DFT results

At the PBEsol level, silicon incorporated on aluminum sites at the Σ9 symmetric tilt GB (plane (221), rotation axis [11̄0]) in CsCl-type NiAl (1.35 at/nm² of solute) (remark: not checked against measurements; a lower structure may exist) shows a segregation energy from the same sort of site in bulk NiAl (negative if bound) at the most stable site of -0.38 eV.